DFT results

With r²SCAN molecular dynamics, we obtain for the recoil ejection of I from the surface of initially bare Cu(111), then modified (added I: 1.5 per nm²) (kick along the outward normal to the I atom, which has 3 I-Cu bonds to the surface and is outermost, 0.66 nm² cell at 0 K, one trajectory after a recoil of 3.231 eV) a perpendicular kinetic energy E_⊥ of I at 24.49 fs of 2.71 eV, a perpendicular kinetic energy E_⊥ of I at 53.04 fs of 1.89 eV, a perpendicular kinetic energy E_⊥ of I at 87.46 fs of 1.18 eV, a perpendicular kinetic energy E_⊥ of I at 123.33 fs of 0.76 eV and a perpendicular kinetic energy E_⊥ of I at 177.14 fs of 0.49 eV.